First-principles data

A vacant oxygen site in bixbyite In2O3 (Ia-3) (+1 charge state, S = 1/2, symmetry close to C1) was studied in PBEsol on HSE06 geometries (remark: probably depends on the cell's size), where its net spin on all the In atoms equals 0.42 electrons and its net spin on all the O atoms equals 0.58 electrons.